Computed values

Task: estimate the r2SCAN result for Ti5ZnSn2 (#139) (in the Ti5ZnGa2 lattice).
Answer: mean distance to the nearest neighbour 2.752 Å and mean distance from the Sn site to its 12 nearest neighbours 2.880 Å

Task: estimate the PBEsol result for TiCr2AlC2 (#194) ([11-20]–[0001] shear strain: +2.25%).
Answer: mean distance to the nearest neighbour 2.083 Å, shortest distance from Ti to its first shell of neighbours 2.116 Å and longest distance from Ti to its first shell of neighbours 2.137 Å